Within r²SCAN, interstitial O near the interface of amorphous HfO2 on amorphous InGa3Zn2O8 (0.1 Å into the amorphous HfO2 from interface 2, bonded to 1 In + 2 O at charge +2, bonded to 2 Ga + 1 In + 1 Zn at charge -2) (remark: one site in one model; the defect moves or rebonds away from this site; its depth differs with its charge; the same calculation in HSE06 missed its lab check) is found to have an effective correlation energy U (charge +1) of 0.52 eV and an effective correlation energy U (charge 0) of 1.70 eV.
Within a mean-field microkinetic model on RPBE//rev-vdW-DF2 (worse than guessing on published processes), Ir deposition on an Ir(100) substrate by thermal ALD with sequential exposures to Ir(CH2CHCH2)3 and then O2 (doses: 10 Pa for 2 s then 100 Pa for 10 s, with 5 s purges) (remark: this model missed its lab check; the model has no sink for the precursor's carbon, so any that stays limits growth; etching; that may be false, as this functional puts deposition too far uphill; etching may be this functional's error) is found to have a net Ir growth per cycle (100 °C) of -20000 atoms/nm², a net Ir growth per cycle (200 °C) of -1.2e+07 atoms/nm², a net Ir growth per cycle (300 °C) of -8.8e+06 atoms/nm² and a net Ir growth per cycle (400 °C) of -6.5e+06 atoms/nm².